Computed values

| crystal | space group | system | functional | remark | result |
|---|---|---|---|---|---|
| the aqueous equilibrium [Y(H2O)8]³⁺ + C2O4²⁻ ⇌ [Y(C2O4)(H2O)7]⁺ + H2O | - | ligand, in any protonation state: oxalate | r2SCAN-D4/SMD//B3LYP-D4 with no outer waters | the same calculation in ωB97M-V/SMD missed its lab check; the method's mean absolute error on like measurements is 8.8 log units | log10 of the binding constant at 25 °C 12.9 |
| non-crystalline In–Ga–Zn oxide with [In]:[Ga]:[Zn] = 1:3:6 | - | O atom (neighbours Ga at 1.87 Å (which has 4 O), Zn at 1.98 Å (4 O), Ga at 2.21 Å (4 O), Zn at 2.21 Å (4 O), Zn at 2.49 Å (5 O); 2.88 Å from the defect) at an O vacancy (charge +1; the missing O was bonded to 1 Ga and 2 Zn; nearest metals Zn at 1.8 Å, Ga at 1.8 Å, Ga at 2.8 Å, Zn at 2.9 Å and Zn at 3.4 Å) | LAK on r2SCAN geometries | not checked against measurements; a learned potential made the glass; it may ionize in a larger cell; this form is never the stable one in HSE06 | isotropic ¹⁷O hyperfine coupling -66.0 MHz; principal ¹⁷O hyperfine value (smallest in size) -59.1 MHz; principal ¹⁷O hyperfine value (middle in size) -59.5 MHz; principal ¹⁷O hyperfine value (largest in size) -79.4 MHz |
| gas-phase dissociation HfCp(OMe)2⁻ → HfCp(OMe)⁻ + OCH3 | - | - | ωB97M-V//ωB97X-D3(BJ) | not checked against measurements; more diffuse functions might bind the anion more; the ion is at best metastable | dissociation energy at 0 K 4.69 eV |
| InAl7N8 | Cm | C in an interstitial position (C_i), ordered compound, μi set to the pure elements | HSE06 | a lower state may be missing; not checked against measurements | formation energy with Fermi level in mid gap 5.09 eV; most stable charge with Fermi level in mid gap 1 e; formation energy with Fermi level at valence band top (charge +4) -0.31 eV; formation energy with Fermi level at valence band top (charge +2) 0.82 eV; formation energy with Fermi level at valence band top (charge +1) 2.82 eV; formation energy with Fermi level at valence band top (charge 0) 5.57 eV |
| two H sitting in one O vacancy of amorphous In-Zn oxide having In:Zn = 1:5 | - | mean across sites | r2SCAN + transition-state theory | a learned potential made the glass; not checked against measurements; in r2SCAN it would probably ionise first at some sites | log10 of the lowest-barrier hop's rate per second (charge 0, H moves among the metals, at 100 °C) 2.5; log10 of the lowest-barrier hop's rate per second (charge 0, H moves among the metals, at 250 °C) 5.7; log10 of the lowest-barrier hop's rate per second (charge 0, H moves among the metals, at 400 °C) 7.5 |
| Pca2₁ Hf0.5Zr0.5O2 with 6.25% Sn on the cation sites | - | unstressed, disorder represented by a single Hf15Zr15Sn2O64 quasirandom cell | LDA | not checked against measurements | mean optical permittivity 5.32 |
| non-crystalline In–Ga–Zn oxide with [In]:[Ga]:[Zn] = 2:1:1 | - | O atom (bonded to 2 In and 1 Ga at 1.83 to 2.18 Å), non-defective cell, melt-quench realization 4 | HSE06 on r2SCAN geometries | such values missed their lab check; a learned potential made the glass | quadrupole coupling C_Q of ¹⁷O 4.19 MHz |
| α-aluminum oxide | R-3c | Ca-H pair (Ca_Al–H_i), charge +2, C1 symmetry, atom: the defect's H, with 1 O as neighbours | r²SCAN | - | distance H···O (to the nearest acceptor that the O-H faces) 1.77 Å; distance O···O (to the nearest acceptor that the O-H faces) 2.57 Å; angle O-H···O (to the nearest acceptor that the O-H faces) 136 degrees |
| amorphous-phase InGaZnO4 | - | reaction Zn-O + HF → Zn-F + H-O of one molecule with one Zn-O bond, at one 1.99 Å bond picked for a low product, with the attacked Zn bonded to 4 O, and the leaving O to 1 Ga, 1 Zn and 1 In at angles of 100° and 116° to the bond, in the product | r2SCAN+rVV10 | a learned potential made the glass; other bonds change too; the molecule falls apart with no barrier | distance from the attacked Zn to the leaving O 3.37 Å; distance from the attacked Zn to the molecule's F 1.97 Å; distance from the molecule's F to the transferred H 1.50 Å; distance from the leaving O to the transferred H 0.98 Å |
| gas-phase reaction GaMe2(OSiMe3) → GaMe2 + OSiMe3 | - | - | PBE0-D3(BJ) | - | Ga-O distance to the leaving ligand in the reactant 1.789 Å; total Wiberg-Mayer bond order to the leaving ligand 0.83; relaxed force constant of the bond that breaks 341 N/m; Bader charge on the leaving ligand in the reactant -0.69 e; electronic dissociation energy to unrelaxed fragments 476 kJ/mol |
| Rh_1 on clean TiC(100) | - | - | rev-vdW-DF2 | the same calculation in r2SCAN+rVV10 missed its lab check on metal adatoms | adsorption energy from the free atom (negative if bound) -4.601 eV |
| gaseous Ta(NtBu)(OH)⁻ | - | doublet, anion of: (tert-butylimido)(hydroxo)tantalum | ωB97X-D3(BJ) | - | Hirshfeld charge on the Ta atom -0.09 e; Hirshfeld charge on the tert-butylimido ligand -0.60 e; Hirshfeld charge on the hydroxo ligand -0.30 e; Hirshfeld spin population on the Ta atom 1.01; Hirshfeld spin population on the tert-butylimido ligand -0.02; Hirshfeld spin population on the hydroxo ligand 0.01 |
| the gas-phase dissociative ionization e⁻ + NbOF → NbF + O⁺ + 2 e⁻ | - | - | PBE0-D3(BJ)//ωB97X-D3(BJ) | not checked against measurements | thermochemical threshold energy at 0 K 21.09 eV |
| Mg-V co-doped wurtzite AlN with 16.7% Mg and 8.33% V on the cation sites | - | unstressed, disorder represented by a single Al36Mg8V4N48 quasirandom cell | LDA | - | longitudinal sound speed along c at open circuit 9.72 km/s |
| isolated slab with 5 metal-atom layers built from bulk P21/c Hf0.5Zr0.5O2 in the (111) orientation | - | Hf and Zr alternating plane by plane, 2 surface O swapped one-for-one for NH on each side of a cell of area 49 Å² | r2SCAN on r2SCAN+rVV10 geometries | not checked against measurements; sensitive to the arrangement of H | magnitude of the difference between its faces' vacuum levels 0.02 eV |
| GaN (gallium(III) nitride) | - | As-H pair (As_N–H_i), charge -1, Cs symmetry, local vibrational mode: the highest of 3, mainly a stretch of Ga-H | r²SCAN | - | harmonic wavenumber 1872 cm-1; harmonic wavenumber (D in place of the defect's H) 1336 cm-1 |